DFT results

Compound; Symmetry; Case; Method; Remark; Result
CaZnH4; Cmmm; -; PBE; -; "density 2.652 g/cm³; mean distance to the nearest neighbour 1.880 Å; lattice constant a 5.429 Å; lattice constant b 6.792 Å; lattice constant c 3.719 Å; mean distance from the Ca site to its 6 nearest neighbours 2.208 Å"
MnFePtNi9; P4mm; +1.2% shear strain between [110] and [001]; PBE; -; "mean distance to the nearest neighbour 2.503 Å; shortest distance from Mn to its first shell of neighbours 2.516 Å; longest distance from Mn to its first shell of neighbours 2.548 Å"
Ga4Al2P3As3; P-4m2; -; SevenNet-0 (machine-learned potential); -; "elastic constant C44 38.20 GPa; Poisson's ratio (Hill average) 0.309; Vickers hardness (empirical estimate) 4.803 GPa; longitudinal speed of sound in a polycrystal 5.317 km/s; transverse speed of sound in a polycrystal 2.798 km/s; elastic Debye temperature 331.6 K"
Sc2BN3; P4/mmm; -; PBEsol; -; density of states within about 0.4 eV of the Fermi level 0.184 states/eV per atom
CsInO2; P63/mmc; -; r2SCAN+D4; -; electron effective mass 0.31 m_e
HfZr2NbO8; R-3m; at 2.5 GPa; PBE; doubtful; density of states within about 0.4 eV of the Fermi level 0.316 states/eV per atom
Li8S3O; Pm-3m; -; PBE; -; formation energy -1.40 eV/atom
NaAgCuF4; Pc; -; PBEsol+U; doubtful; hole mass (harmonic mean over directions) 4.629 m_e
InGaAl4Sb6; P3m1; -; PET-OMat-S (machine-learned potential); -; bulk modulus 45 GPa
Al4TeSeS2; P3m1; at 3 GPa; PET-OMAD-S+D3(BJ) (machine-learned potential); -; volume 21.6 Å³/atom
CsBa2AsCl2; P-6m2; +0.75% uniaxial strain along [11-20]; PBE; -; volume 39.8 Å³/atom
Zn2NCl; P3m1; -; AM05; -; formation energy -0.41 eV/atom